| Compound | Space group | System | Method | Remark | Result | observed |
|---|---|---|---|---|---|---|
| rhombohedral La2MgSiO6 | R-3 | - | HSEsol | - | net magnetic moment μ 0.00 Bohr magnetons per atom | - |
| monoclinic Ge2Sb | C2/m | - | r2SCAN meta-GGA | - | net magnetic moment μ 0.00 Bohr magnetons per atom | - |
| monoclinic NiPt3Si4 | P21/m | - | DFT (PBEsol) | - | D_calc 11.09 g/cc; energy relative to competing phases 4 meV atom⁻¹; N(EF) 0.26 per eV per atom | - |
| monoclinic Sn4B2O11 | P2/c | - | DD-r2SCANH with spin-orbit coupling | - | excess of the smallest direct bandgap over the fundamental bandgap at the DD-r2SCANH level 0.13 eV | - |
| tetragonal Ti6PdAu | P4/mmm | - | r2SCAN meta-GGA | - | formation energy -0.27 eV/atom | - |
| tetragonal Cs6K2Au5Br3 | P4/mmm | - | HSE06 hybrid DFT | - | computed lowest direct bandgap 1.56 eV; computed band gap including spin-orbit coupling 0.60 eV | - |
| rhombohedral IrB6O12 | R-3 | - | HSE06 hybrid DFT | - | computed lowest direct bandgap 2.18 eV; computed band gap including spin-orbit coupling 1.99 eV | - |
| (0001)-oriented trigonal Pd4CuAg surface | P-3m1 | - | r2SCAN meta-GGA | - | γ_surf 1.33 J/m^2 | - |
| rhombohedral Ni3PtGa3Al | R3 | - | r2SCAN meta-GGA | - | average volume per atom 12.9 Å^3/atom | - |
| Zn3BN3 | P63/mmc | (11-20) surface | r2SCAN meta-GGA | - | γ_surf 1.10 J/m^2 | - |
| monoclinic Cd2RuCl6 | C2/m | - | r2SCAN+rVV10 | - | average volume per atom 23.0 Å^3/atom | - |
| Zr5Ni6Sn5 | I-4m2 | elements: metals | r2SCAN meta-GGA | another defect is cheaper | formation energy of the most stable exchange antisite pair 3.18 eV | - |
| trigonal Ti2NbAu2B4 | P-3 | - | r2SCAN, Reuss's bound at 300 K | - | bulk modulus in the Reuss approximation at room temperature from the r2SCAN meta-GGA 188.4 GPa | - |
| trigonal Li2HfN2 | P-3m1 | - | HSE06 hybrid DFT | - | computed lowest direct bandgap 3.86 eV; computed band gap including spin-orbit coupling 2.89 eV | - |
| tetragonal TaSiTe | P4/nmm | - | r2SCAN meta-GGA | - | formation energy -0.42 eV/atom | - |
| tetragonal HfTaC2 | P4/mmm | - | r2SCAN meta-GGA | - | formation energy -0.90 eV/atom | - |
| (102)-oriented tetragonal ThNi2Si2 surface | I4/mmm | non-spin-polarized | r2SCAN meta-GGA | - | γ_surf 1.70 J/m^2 | - |
| monoclinic LiSr6La2V3O16 | Cm | - | r2SCAN+U | - | shear modulus of elasticity 72 GPa; modulus of elasticity in tension 181 GPa | - |
| (0001)-oriented trigonal Ba23HgSb8(BO3)8 surface | P3m1 | - | r2SCAN meta-GGA | - | γ_surf 0.45 J/m^2 | - |
| trigonal CsTa(PO4)2 | P-3 | - | r2SCAN+rVV10 | - | net magnetic moment μ 0.00 Bohr magnetons per atom | - |
| orthorhombic SnGeO4 | Pbcn | gap: HSE06, wavelength: 589, thickness: 500 | r2SCAN with independent particles and HSE06's gap | - | polarization anisotropy of the absorption onset 0.52 eV; optical absorption coefficient α at 589 nm 0.00 per μm; photovoltaic efficiency limit for an absorber thickness of 500 nm 0.6 %; electronic contribution to the relative permittivity at the independent-particle level 3.75; constringence 37.2 | - |
| Rb5SnO3 | C2/m | - | r2SCAN+rVV10 | - | net magnetic moment μ 0.00 Bohr magnetons per atom | - |
| (01-15)-oriented rhombohedral Fe4Si surface | R-3m | slab: large | the study of adsorption in BEEF-vdW (on RPBE's structures) | - | BEEF-vdW ensemble standard deviation of the COOH adsorption energy 0.22 eV; BEEF-vdW ensemble standard deviation of the HCOO adsorption energy 0.28 eV; Bayesian error estimate σ for the difference in COOH and HCOO adsorption energies (BEEF-vdW) 0.23 eV | - |
| tetragonal LiSrMgGaSe4 | I-4 | - | HSE06 hybrid DFT | - | computed lowest direct bandgap 3.41 eV | - |
| triclinic K12Pd3Pt(HSO3)4(SO3)4Cl8 | P1 | - | r2SCAN meta-GGA | - | average volume per atom 18.5 Å^3/atom | - |
| tetragonal CuGa5S8 | P-4 | - | r2SCAN meta-GGA | - | formation energy -0.78 eV/atom | - |
| rhombohedral Al12O17 | R3m | - | r2SCAN meta-GGA | - | net magnetic moment μ 0.00 Bohr magnetons per atom | - |
| NaSbSe2 | R-3m | (10-17) surface | r2SCAN+rVV10 | - | γ_surf 0.40 J/m^2 | - |
| Pd | P-62m | - | DFT (PBEsol) | - | D_calc 11.89 g/cc; energy relative to competing phases 50 meV atom⁻¹; N(EF) 2.33 per eV per atom | Pd (fcc, Fm-3m): density 12.01 g/cm³ |
| orthorhombic LiBiCuSbS4 | Pmn21 | - | r2SCAN+D4 | - | average volume per atom 21.8 Å^3/atom | - |
| orthorhombic Li2SiO3 | Cmc21 | - | HSE06 hybrid DFT | - | computed VBM–CBM gap 7.17 eV | - |
| (112)-oriented tetragonal Ba38LaMoBi16O16 surface | I4/mmm | - | r2SCAN+rVV10 | perhaps lowered by a distortion | γ_surf 0.57 J/m^2 | - |